Simulation summary

With r2SCAN, we obtain for Rh$_{5}$AuGa$_{4}$ (space group R$\bar{3}$m, No. 166) an energy to give off solid Ga of 1.46 eV per Ga atom.
Calculations on Rh$_{2}$ZrGa (space group I4/mmm, No. 139) with r2SCAN yield an energy to give off solid Ga of 1.18 eV per Ga atom.